crystal & symmetry & functional & remark & mean electron mass [m_e] \\
\hline
K3RbLi4Te4 & I4mm & AK13 & doubtful & 0.74 \\
Ba4SbTe2Br & I4/mmm & HSE06 & doubtful & 0.38 \\
W2RuSe4 & P-1 & r²SCAN & - & 0.98 \\
PtBrCl2 & C2/c & r²SCAN & - & 0.67 \\
Cs2MnF2Cl4 & I4/mmm & PBEsol & - & 1.22 \\
Ag2HfCl6 & P-31m & optB88-vdW & doubtful & 0.68 \\
Sr2ScBiO6 & R-3 & vdW-DF & - & 0.63 \\
BaAu2SiSe4 & I222 & PBEsol+D3(BJ) & - & 0.26 \\
AlAsS4 & I-4 & r²SCAN & - & 0.75 \\
MgCu2TiS4 & I-4 & HSE06 & doubtful & 1.16 \\
scheelite-type lutetium vanadate & - & PBEsol & - & 2.07 \\
Ag4Hg2SiGeS6Te2 & Pm & r²SCAN & - & 0.13 \\